Within the Bethe-Salpeter equation (on r2SCAN's bands), triclinic TaSe$_{2}$I$_{2}$ [P$\bar{1}$, triclinic] is found to have a binding energy of the lowest singlet exciton by the Bethe-Salpeter equation of 0.304 eV and a height of the lowest singlet exciton above the lowest triplet of 103.5 meV.